crystal & space group & method & volume [Å³ per atom] \\
\hline
CuAl8 & I4/mmm & r2SCAN+rVV10 & 15 \\
In2Al4P3Bi3 & P3m1 & PET-OMAD-S (machine-learned potential) & 27 \\